crystal  case  theory  remark  result
non-crystalline In–Ga–Zn oxide with [In]:[Ga]:[Zn] = 2:1:2  Ga atom (bonded to 4 O; 3.73 Å from the defect) at an O vacancy holding two H (charge 0; as two H on metals; the missing O was bonded to 1 In, 1 Ga and 1 Zn; nearest metals Ga at 1.7 Å, Zn at 2.1 Å, In at 2.2 Å, Zn at 3.4 Å and Ga at 3.5 Å)  r²SCAN  such values missed their lab check; a learned potential made the glass  quadrupole coupling C_Q of ⁷¹Ga 25.1 MHz; field-gradient asymmetry η 0.07
amorphous Ga-Zn-O with Ga:Zn = 1:1  Ga atom (with a share of the trapped electrons; neighbours O at 1.86 and 1.94 Å; H at 1.59 Å; nearest metal Zn at 2.39 Å; 1.39 Å from the defect) at an O vacancy with one H 2.4 Å away (charge -1; as H on metal; the missing O was bonded to 1 Ga and 2 Zn; the metals nearest to the vacant site are Ga at 1.4 Å, Zn at 1.6 Å, Zn at 1.7 Å, Ga at 3.3 Å and Ga at 3.4 Å)  r²SCAN  such values missed their lab check; a learned potential made the glass; metals trap two of the electrons  quadrupole coupling C_Q of ⁷¹Ga 20.4 MHz; field-gradient asymmetry η 0.67
non-crystalline In–Ga–Zn oxide with [In]:[Ga]:[Zn] = 3:2:1  Ga atom (bonded to 4 O; 2.79 Å from the defect) at interstitial H (charge +1; as a hydroxyl; nearest metals Ga at 2.4 Å, Zn at 2.5 Å, Ga at 2.8 Å, Zn at 2.9 Å and Ga at 3.1 Å)  r²SCAN  such values missed their lab check; a learned potential made the glass; the sign means little, as η is near 1  quadrupole coupling C_Q of ⁷¹Ga -8.3 MHz; field-gradient asymmetry η 0.96
non-crystalline In–Ga–Zn oxide with [In]:[Ga]:[Zn] = 2:1:3  Ga atom (bonded to 4 O; 3.68 Å from the defect) at an O vacancy holding two H (charge +2; as one H on metal and a hydroxyl; the missing O was bonded to 2 In and 2 Zn; nearest metals In at 2.1 Å, In at 2.2 Å, Zn at 2.6 Å, Zn at 3.1 Å and Zn at 3.2 Å)  HSE06 on r2SCAN geometries  such values missed their lab check; a learned potential made the glass  quadrupole coupling C_Q of ⁷¹Ga -9.8 MHz
amorphous-phase InGaZnO4  Ga atom (bonded to 4 O; 2.41 Å from the defect) at an O vacancy holding one H (charge -1; as H on metal; the missing O was bonded to 1 In, 1 Ga and 1 Zn; nearest metals Ga at 1.7 Å, Zn at 1.7 Å, In at 2.4 Å, Ga at 2.6 Å and In at 2.9 Å)  HSE06 on r2SCAN geometries  such values missed their lab check; a learned potential made the glass; it may ionize in a larger cell; metals trap two of the electrons, and in HSE06 such forms are almost never as stable as charge +1  quadrupole coupling C_Q of ⁷¹Ga 18.8 MHz
non-crystalline In–Ga–Zn oxide with [In]:[Ga]:[Zn] = 2:3:1  Ga atom (bonded to 4 O; 3.06 Å from the defect) at an O vacancy holding two H (charge 0; as two H on metals; the missing O was bonded to 1 In, 2 Ga and 1 Zn; nearest metals Ga at 2.0 Å, Ga at 2.2 Å, In at 2.3 Å, Zn at 2.8 Å and Ga at 3.4 Å)  LAK on r2SCAN geometries  such values missed their lab check; a learned potential made the glass  quadrupole coupling C_Q of ⁷¹Ga -14.1 MHz
amorphous Ga-Zn-O with Ga:Zn = 2:1  Ga atom (bonded to 4 O at 1.82 to 1.92 Å) (the higher in coupling of 2 such), defect-free, quenched sample 7  r2SCAN with semicore states  such values missed their lab check; a learned potential made the glass  quadrupole coupling C_Q of ⁷¹Ga -11.6 MHz
amorphous In-Ga-Zn oxide (In:Ga:Zn = 1:4:1)  Ga atom (bonded to 4 O; 3.88 Å from the defect) at an O vacancy holding one H (charge -1; as H on metal; the missing O was bonded to 1 In and 2 Ga; nearest metals In at 1.7 Å, Ga at 1.9 Å, Ga at 1.9 Å, Ga at 3.2 Å and Ga at 3.6 Å)  HSE06 on r2SCAN geometries  such values missed their lab check; a learned potential made the glass; metals trap two of the electrons, and in HSE06 such forms are almost never as stable as charge +1  quadrupole coupling C_Q of ⁷¹Ga -22.9 MHz
amorphous Ga-Zn-O with Ga:Zn = 1:2  Ga atom (bonded to 4 O; 2.94 Å from the defect) at interstitial H (charge +1; as a hydroxyl; nearest metals Zn at 2.3 Å, Zn at 2.5 Å, Ga at 2.6 Å, Zn at 2.8 Å and Ga at 2.9 Å)  LAK on r2SCAN geometries  such values missed their lab check; a learned potential made the glass; includes a lasting rearrangement of the glass; the sign means little, as η is near 1  quadrupole coupling C_Q of ⁷¹Ga -9.3 MHz
amorphous Ga2O3  Ga atom (bonded to 5 O; 2.38 Å from the defect) at interstitial H (charge -1; as a hydroxyl; nearest metals Ga at 2.4 Å, Ga at 2.4 Å, Ga at 2.5 Å, Ga at 3.0 Å and Ga at 3.2 Å)  HSE06 on r2SCAN geometries  such values missed their lab check; a learned potential made the glass; metals trap two of the electrons  quadrupole coupling C_Q of ⁷¹Ga -8.6 MHz
amorphous In-Ga-O with In:Ga = 1:2  Ga atom (bonded to 4 O at 1.85 to 1.89 Å), defect-free, quenched sample 5  r2SCAN with semicore states  such values missed their lab check; a learned potential made the glass  quadrupole coupling C_Q of ⁷¹Ga 13.3 MHz
amorphous In-Ga-O with In:Ga = 3:1  Ga atom (bonded to 4 O; 3.39 Å from the defect) at interstitial H (charge -1; as H on metal; nearest metals Ga at 1.6 Å, In at 2.3 Å, In at 3.0 Å, Ga at 3.4 Å and In at 3.5 Å)  LAK on r2SCAN geometries  such values missed their lab check; a learned potential made the glass; usually not the lowest form at this charge; includes a lasting rearrangement of the glass  quadrupole coupling C_Q of ⁷¹Ga -11.4 MHz
amorphous In-Ga-O with In:Ga = 1:5  Ga atom (bonded to 4 O at 1.83 to 1.86 Å), defect-free, quenched sample 7  LAK on r2SCAN geometries  such values missed their lab check; a learned potential made the glass  quadrupole coupling C_Q of ⁷¹Ga 16.7 MHz
non-crystalline In–Ga–Zn oxide with [In]:[Ga]:[Zn] = 1:1:2  Ga atom (bonded to 4 O; to 5 O without the defect; 2.49 Å from the defect) at an O vacancy holding two H (charge 0; as two H on metals; the missing O was bonded to 1 In, 1 Ga and 2 Zn; nearest metals In at 2.1 Å, Zn at 2.1 Å, Zn at 2.1 Å, Ga at 2.5 Å and Zn at 3.4 Å)  HSE06 on r2SCAN geometries  such values missed their lab check; a learned potential made the glass  quadrupole coupling C_Q of ⁷¹Ga -19.5 MHz
non-crystalline In–Ga–Zn oxide with [In]:[Ga]:[Zn] = 2:1:1  Ga atom (bonded to 4 O; 2.71 Å from the defect) at interstitial H (charge -1; as H on metal; nearest metals Ga at 1.6 Å, In at 2.6 Å, Ga at 2.7 Å, Zn at 2.7 Å and Ga at 2.8 Å)  HSE06 on r2SCAN geometries  such values missed their lab check; a learned potential made the glass; usually not the lowest form at this charge  quadrupole coupling C_Q of ⁷¹Ga 23.9 MHz
amorphous In-Ga oxide (In:Ga = 2:1)  Ga atom (bonded to 4 O at 1.80 to 1.89 Å) (the lower in coupling of 2 such), defect-free, quenched sample 6  LAK on r2SCAN geometries  such values missed their lab check; a learned potential made the glass  quadrupole coupling C_Q of ⁷¹Ga 16.7 MHz
non-crystalline In–Ga–Zn oxide with [In]:[Ga]:[Zn] = 1:3:2  Ga atom (bonded to 4 O; 3.93 Å from the defect) at an O vacancy holding one H (charge -1; as H on metal; the missing O was bonded to 2 Ga and 1 Zn; nearest metals Ga at 1.5 Å, Ga at 1.6 Å, Zn at 2.0 Å, Ga at 3.5 Å and Zn at 3.5 Å)  r²SCAN  such values missed their lab check; a learned potential made the glass; metals trap two of the electrons, and in HSE06 such forms are almost never as stable as charge +1  quadrupole coupling C_Q of ⁷¹Ga 21.1 MHz; field-gradient asymmetry η 0.10
amorphous In-Ga-O with In:Ga = 1:1  Ga atom (bonded to 5 O at 1.86 to 2.25 Å), defect-free, quenched sample 6  LAK on r2SCAN geometries  such values missed their lab check; a learned potential made the glass  quadrupole coupling C_Q of ⁷¹Ga -15.8 MHz
non-crystalline In–Ga–Zn oxide with [In]:[Ga]:[Zn] = 1:2:1  Ga atom (bonded to 5 O; to 6 O without the defect; 2.36 Å from the defect) at an O vacancy holding two H (charge +2; as one H on metal and a hydroxyl; the missing O was bonded to 2 Ga and 1 Zn; nearest metals Ga at 1.7 Å, Zn at 2.1 Å, Ga at 2.9 Å, Ga at 3.1 Å and Zn at 3.3 Å)  LAK on r2SCAN geometries  such values missed their lab check; a learned potential made the glass; includes a lasting rearrangement of the glass  quadrupole coupling C_Q of ⁷¹Ga 8.4 MHz
non-crystalline In–Ga–Zn oxide with [In]:[Ga]:[Zn] = 5:1:6  Ga atom (bonded to 5 O; to 4 O without the defect; 3.87 Å from the defect) at interstitial H (charge -1; as H on metal; nearest metals Zn at 1.6 Å, In at 2.0 Å, Zn at 2.4 Å, Zn at 2.6 Å and Zn at 3.2 Å)  HSE06 on r2SCAN geometries  such values missed their lab check; a learned potential made the glass; usually not the lowest form at this charge; includes a lasting rearrangement of the glass  quadrupole coupling C_Q of ⁷¹Ga -16.2 MHz
non-crystalline In–Ga–Zn oxide with [In]:[Ga]:[Zn] = 10:1:1  Ga atom (bonded to 5 O; 3.90 Å from the defect) at an O vacancy with one H 2.7 Å away (charge -1; as H on metal; the missing O was bonded to 3 In; the metals nearest to the vacant site are Ga at 1.6 Å, In at 2.1 Å, In at 2.1 Å, In at 2.2 Å and In at 3.9 Å)  LAK on r2SCAN geometries  such values missed their lab check; a learned potential made the glass; it may ionize in a larger cell; metals trap two of the electrons, and in HSE06 such forms are almost never as stable as charge +1  quadrupole coupling C_Q of ⁷¹Ga -23.0 MHz
amorphous Ga-Zn-O with Ga:Zn = 5:1  Ga atom (bonded to 5 O; 3.85 Å from the defect) at an O vacancy (charge 0; the missing O was bonded to 3 Ga; nearest metals Ga at 1.5 Å, Ga at 1.6 Å, Ga at 2.2 Å, Ga at 3.1 Å and Zn at 3.5 Å)  HSE06 on r2SCAN geometries  such values missed their lab check; a learned potential made the glass  quadrupole coupling C_Q of ⁷¹Ga 10.2 MHz